DFT results

Within DFT (PBEsol), Al1 Cu1 Si1 Te4 (I-4) is found to have a directional harmonic mean hole mass ⟨1/m_h*⟩⁻¹ of 0.269 m_0, a Voigt–Reuss–Hill shear modulus of 20.34 GPa, an E_Hill of 51.37 GPa, a single-crystal elastic constant C11 of 54.99 GPa and a single-crystal elastic constant C12 of 18.73 GPa.
C49 ZrSi2 was studied in DFT (PBEsol), where its reflectivity R(λ = 589 nm) equals 53.68 %, its RI at 589 nm equals 4.466, its imaginary part of the refractive index at 589 nm equals 2.947, its RI at 193 nm equals 1.538 and its imaginary part of the refractive index at 193 nm equals 3.040. Experimentally, ZrSi2 (Cmcm) has a refractive index of 3.544.
Within r2SCAN meta-GGA, K3 Ni1 O2 (P42/mnm) is found to have a net spin moment of 0.17 μB/atom.
GeV2C2Sn (I-4m2) was studied in DFT-LDA, where its net spin moment equals 0.54 μB/atom.
Within CHGNet 0.3.0 (machine-learned potential), Mo13 Nb3 (Amm2) is found to have a volume of 16.3 Å³ per atom.
Cl1 Nd1 O4 Y2 (P4/mmm) was studied in MACE-MPA-0 (machine-learned potential), where its volume equals 18.3 Å³ per atom.
Cr4 Ta5 (I4/mmm) was studied in DFT (PBEsol), where its ΔH_f equals 0.03 eV atom⁻¹.
Ga6 In1 Sb7 (R3m) was studied in MACE-MPA-0 (machine-learned potential) (remark: without LO-TO splitting), where its maximum zone-center phonon frequency (no LO-TO splitting) equals 198 cm^-1.
Within HSE12s, Au3 Cu1 Re1 (C2/c) (-2% biaxial strain in the (100) plane) is found to have a net spin moment of 0.53 μB/atom.
Within r2SCAN meta-GGA, Hg1 Te1 (P63/mmc) (at 1 GPa) (remark: doubtful: it relaxed to a cell whose proportions differ from the given one's by over 8%) is found to have a calculated band-gap energy of 0.00 eV. Measurements on Hg1 Te1 (phase not stated) at ambient pressure find a band gap of 0.0 eV (zero-gap material).
Within r2SCAN+D3(BJ), Br6 Na2 Pd1 (R-3) is found to have a Voigt–Reuss–Hill shear modulus of 9.25 GPa, an E_Hill of 23.75 GPa, a single-crystal elastic constant C11 of 36.54 GPa, a single-crystal elastic constant C12 of 14.32 GPa and a single-crystal elastic constant C13 of 11.54 GPa.
Within DFT (PBEsol), Ag1 Gd1 O1 Se1 (P4/nmm) is found to have a ΔH_f of -1.99 eV atom⁻¹.
Within r2SCAN meta-GGA, Fe5Ga7 (I4mm) is found to have an electronic density of states near the Fermi level (within about 0.4 eV) of 0.509 states/eV per atom, a spin polarization near the Fermi level of -33.04 % and a maximum atom-resolved spin moment of 2.464 μB.
Mg1 O1 Pb3 (Pm-3m) was studied in MACE-MPA-0 (machine-learned potential), where its compression modulus equals 56 GPa.
Au2 Cu1 Ni3 Sn2 (Pm) (-1.2% uniaxial strain along [100]) was studied in r2SCAN meta-GGA, where its electronic density of states near the Fermi level (within about 0.2 eV) equals 0.514 states/eV per atom, its elastic strain energy equals 0.680 meV per atom and its applied uniaxial stress (σ > 0 for tension) equals -1.418 GPa.
C26H12Br4FeO2S12 (C2/c) (-1% biaxial strain in the (001) plane) was studied in HSE06+D3(BJ), where its net spin moment equals 0.07 μB/atom.
As2 In6 N3 P1 (P3m1) (P3m1 order with 33% unlike pairs) was studied in DFT (PBEsol), where its volume equals 20.9 Å³ per atom.
Ag6 Pd2 Ru1 (Immm) was studied in PET-OMat-S (machine-learned potential), where its compression modulus equals 116 GPa.
Within SevenNet-l3i5+D3(BJ) (machine-learned potential), Al1 In3 O8 Zn2 (R-3m) is found to have a single-crystal elastic constant C44 of 59.76 GPa, a VRH Poisson's ratio of 0.322, a polycrystalline longitudinal elastic wave velocity v_l of 6.279 km s⁻¹, a S-wave velocity of the polycrystalline material of 3.218 km s⁻¹ and a Debye temperature derived from elastic moduli of 466.3 K.
Ba2 F1 Li1 O2 (R-3m) was studied in DFT (PBEsol), where its directional harmonic mean hole mass ⟨1/m_h*⟩⁻¹ equals 2.058 m_0, its Voigt–Reuss–Hill shear modulus equals 14.47 GPa, its E_Hill equals 39.65 GPa, its single-crystal elastic constant C11 equals 82.52 GPa and its single-crystal elastic constant C12 equals 44.81 GPa.
Se10 Sn3 Zr2 (C2/m) (-1.6% uniaxial strain along [010]) was studied in r2SCAN+D3(BJ), where its elastic strain energy equals 2.379 meV per atom and its applied uniaxial stress (σ > 0 for tension) equals -1.813 GPa.
HfGa2-type TiAl2 (at 10 GPa) was studied in vdW-DF-cx, where its electronic density of states near the Fermi level (within about 0.4 eV) equals 0.424 states/eV per atom.
C4 Hg1 N4 Ni1 S4 (I-4) was studied in r2SCAN meta-GGA, where its mass per unit volume equals 2.791 g/cm3, its mean NN distance equals 1.456 Å, its length of lattice vector a equals 10.69 Å, its c-axis length equals 5.118 Å and its mean distance between the nickel site and the 4 closest atoms equals 1.897 Å.
B4 Lu2 Pd5 (Fmmm) was studied in DFT (PBEsol) (remark: without LO-TO splitting), where its maximum zone-center phonon frequency (no LO-TO splitting) equals 764 cm^-1.